First-principles data

We ran MS2 on cubic RuTaAs (F-43m) and found that its hole mass (harmonic mean over directions) is 0.632 m_e.
When tetragonal SnGa2ZnN4 (I-4) is calculated with DFT (PBEsol), the hole mass (harmonic mean over directions) is 0.229 m_e, the shear modulus (Hill average) is 84.58 GPa, the Young's modulus (Hill average) is 217.3 GPa, the elastic constant C11 is 234.9 GPa and the elastic constant C12 is 138.0 GPa.
We ran PBEsol+D3(BJ) on tetragonal Li5PSe (P4/mmm) (remark: doubtful) and found that its hole mass (harmonic mean over directions) is 0.454 m_e.
We ran GAM on orthorhombic Ti2N2O (Cmc21) (remark: doubtful) and found that its hole mass (harmonic mean over directions) is 2.025 m_e.
We ran DFT (PBEsol) on trigonal IrLiSe2 (P-3m1) and found that its hole mass (harmonic mean over directions) is 0.589 m_e, its shear modulus (Hill average) is 40.63 GPa, its Young's modulus (Hill average) is 101.4 GPa, its elastic constant C11 is 173.3 GPa and its elastic constant C12 is 58.29 GPa.
When tetragonal CsIF (I4/mmm) is calculated with SG4, the hole mass (harmonic mean over directions) is 1.586 m_e, the shear modulus (Hill average) is 6.27 GPa, the Young's modulus (Hill average) is 16.58 GPa, the elastic constant C11 is 19.86 GPa and the elastic constant C12 is 6.99 GPa.
When trigonal ScRbSbH (P3m1) is calculated with WC (remark: doubtful), the hole mass (harmonic mean over directions) is 1.155 m_e.
We ran DFT-LDA on monoclinic AlLa2SbTe6 (Cm) and found that its hole mass (harmonic mean over directions) is 0.325 m_e.
We ran DFT (r2SCAN) on Sr2PdO4 (Cmmm) (remark: doubtful) and found that its hole mass (harmonic mean over directions) is 1.619 m_e.
When Na2LiBrI2 (Cmcm) is calculated with r2SCAN+D3(BJ) (remark: doubtful), the hole mass (harmonic mean over directions) is 0.915 m_e.
We ran DFT (PBEsol) on monoclinic GaIn2Ag3S6 (C2/m) (remark: doubtful: it relaxed to a cell whose proportions differ from the given one's by over 8%) and found that its hole mass (harmonic mean over directions) is 0.712 m_e, its highest zone-centre vibration of the computed cell is 385.4 cm⁻¹ and its energy of mixing from AgGaS2 and AgInS2 in the R-3m structure is 5.464 meV/atom.
We ran DFT-LDA on PbGa2Te4 (Cccm) and found that its hole mass (harmonic mean over directions) is 0.393 m_e.
When rhombohedral Zn3Mg2S3Te2 (R3m) is calculated with DFT (PBEsol) (remark: doubtful: the gap is so narrow that the bands may be inverted), the hole mass (harmonic mean over directions) is 0.293 m_e.
When hexagonal GaRbPH (P63mc) is calculated with DFT (PBEsol), the hole mass (harmonic mean over directions) is 0.876 m_e.
When rhombohedral HfLa2MgO6 (R3) is calculated with mBEEF, the hole mass (harmonic mean over directions) is 1.196 m_e.
We ran rMGGAC on tetragonal Al2MgTe4 (P-42m) (remark: doubtful) and found that its hole mass (harmonic mean over directions) is 0.759 m_e.
When monoclinic Al3GaPSb3 (Cm) is calculated with DFT (r2SCAN), the hole mass (harmonic mean over directions) is 0.197 m_e.
We ran r2SCAN+D3(BJ) on monoclinic Cu2NaK3As2 (Pm) and found that its hole mass (harmonic mean over directions) is 1.627 m_e and its energy of mixing from Na2CuAs and K2CuAs in the Cmcm structure is 18.89 meV/atom.
We ran r2SCAN+rVV10 on Hf3S4Se2 (Cm) and found that its hole mass (harmonic mean over directions) is 0.338 m_e.
When rhombohedral MgSiF6 (R-3) is calculated with DFT (PBEsol) (remark: doubtful), the hole mass (harmonic mean over directions) is 5.796 m_e.
When rhombohedral LaKSSe (R3m) is calculated with DFT (PBEsol), the hole mass (harmonic mean over directions) is 0.712 m_e, the shear modulus (Hill average) is 22.13 GPa, the Young's modulus (Hill average) is 55.43 GPa, the elastic constant C11 is 77.40 GPa and the elastic constant C12 is 23.77 GPa.
We ran DFT-LDA on orthorhombic Na2CsH3 (Immm) and found that its hole mass (harmonic mean over directions) is 0.911 m_e, its shear modulus (Hill average) is 12.77 GPa, its Young's modulus (Hill average) is 31.58 GPa, its Poisson's ratio (Hill average) is 0.237 and its longitudinal speed of sound in a polycrystal is 3.634 km/s.
When monoclinic Sr2P2O7 (C2/m) is calculated with optB88-vdW, the hole mass (harmonic mean over directions) is 2.610 m_e.
We ran DFT (PBEsol) on ZnSnF6 (Fm-3m) (remark: doubtful) and found that its hole mass (harmonic mean over directions) is 1.193 m_e.
When tetragonal Ga3CuP2Se2 (P-4m2) is calculated with LAK, the hole mass (harmonic mean over directions) is 0.426 m_e.
When orthorhombic TiLiNO (Pmmn) is calculated with DFT (PBEsol), the hole mass (harmonic mean over directions) is 0.370 m_e, the shear modulus (Hill average) is 110.5 GPa, the Young's modulus (Hill average) is 267.3 GPa, the Poisson's ratio (Hill average) is 0.210 and the longitudinal speed of sound in a polycrystal is 8.748 km/s.
When triclinic Be4Br6ICl (P1) is calculated with LAK (remark: doubtful), the hole mass (harmonic mean over directions) is 2.595 m_e.
We ran DFT-LDA on NaAlP2Se6 (C2) and found that its hole mass (harmonic mean over directions) is 1.076 m_e.
We ran DFT (r2SCAN) on monoclinic InTlCs2O4 (P2/m) (remark: doubtful) and found that its hole mass (harmonic mean over directions) is 1.147 m_e.
We ran mBJ on monoclinic Al2Ga2NP3 (C2) and found that its hole mass (harmonic mean over directions) is 0.440 m_e.
When triclinic AuAgBr2Cl2 (P-1) is calculated with HSE06+D3(BJ), the hole mass (harmonic mean over directions) is 1.038 m_e and the energy of mixing from AgAuCl4 and AgAuBr4 in the C2/c structure is 3.140 meV/atom.
When trigonal SrBa2S3 (P-3m1) is calculated with DFT (PBEsol), the hole mass (harmonic mean over directions) is 0.538 m_e.